[DFT-PBEsol] Sc-doped wurtzite GaN with Sc on 16.7% of cation sites, (0001) thin film under -3% biaxial strain, one quasirandom Ga40Sc8N48 supercell (remark: not checked against measurements): a-axis length = 3.141 Å, cell length c = 5.318 Å
[DFT (LDA)] wurtzite Al0.67Sc0.33N with Y on 16.7% of the cation sites, (0001) film at 0% biaxial strain, one quasi-random Al24Sc16Y8N48 cell (remark: not checked against measurements): a-axis length = 3.392 Å, cell length c = 4.883 Å